Simulation summary

Calculations on a surface Hf atom (bonded to 5 O and F, and to F of the adsorbate; 3.2 Å below the adsorbate-free surface's top heavy atom; one of 2 alike) beside reacted XeF2 (split into Xe (with no bond to the surface) and 2 × F (on Hf)) on HfO₂ (amorphous, 6.7 surface F per nm²) (surface concentration Γ = 0.84 nm⁻²) with PBEsol ΔSCF on r2SCAN+rVV10 geometries (remark: its lab check passed, but had no case like this; one small patch, and a learned potential made the glass; the surface is metastable, as it has a lower form; its calibration, in a metal, may not carry over; other products may be lower; less sure for a transition metal in a compound) yield a Hf 4f7/2 binding energy (referenced to the vacuum level of the adsorbate-free surface, calibrated to one measured line) of 21.94 eV.